Computed values

With HSE06, we obtain for a (001) slab of Ta2NbO6 (space group P4_2/mnm, tetragonal) (13.0 Å film) a computed band gap of 0.00 eV. Calculations on the (010) surface of Ge9C (space group Cm) (5.8 Å film) with HSE06 yield a computed band gap of 0.00 eV.